| Crystal | System | Functional | Remark | Separation of the manganese atom from its closest neighbor [Å] |
|---|---|---|---|---|
| amorphous Si3N4 with one added Mn atom | net charge +2, mean of per-cell minimum-energy sites | DFT (r2SCAN) | this method missed its lab check; a learned potential made the glass; the guest binds to a flaw of the glass in some cells | 2.03 |